Simulation summary

1. MnP-type FeAs (space group Pnma): r2SCAN meta-GGA largest atomic moment 2.02 μB, magnetisation 0.00 T, size of the spin polarisation at Fermi level 0.00 %, lead of parallel spins over the best other order -148 meV per magnetic atom [measured: ordered moment 0.5 μB (MnP type, for Fe, double-helical spin order)]
2. C14 TiMn2: r2SCAN meta-GGA largest atomic moment 2.85 μB, magnetisation 0.00 T, size of the spin polarisation at Fermi level 0.00 %